DFT results

optB88-vdW//r2SCAN+rVV10 gives HfCl4 adsorbed on a full inhibitor layer of butanethiol (bound by BuSH → C4H9S* + ½ H2; 6.1 per nm²) on Co(0001) (clean surface) (cell footprint 1.47 nm²) (remark: not checked against measurements) a molecular ΔE_ads (negative for binding) of -0.40 eV. DFT-r2SCAN predicts that an O atom (neighbours Ga at 1.84 Å (which has 4 O), Ga at 1.89 Å (4 O), In at 2.31 Å (4 O); 3.07 Å from the defect) at an O vacancy (charge +1; the missing O was bonded to 2 In, 1 Ga and 1 Zn; nearest metals Ga at 1.9 Å, Zn at 2.4 Å, In at 2.7 Å, In at 2.8 Å and Zn at 3.4 Å) in a-InGaZnO₄ at a low density of 4.75 g/cm³ (remark: a learned potential made the glass; this form is never the stable one in HSE06) has an integrated s spin density within the atom's PAW sphere of 0.007 electrons and a spin-up minus spin-down p occupancy of the atom's PAW sphere of 0.076 electrons.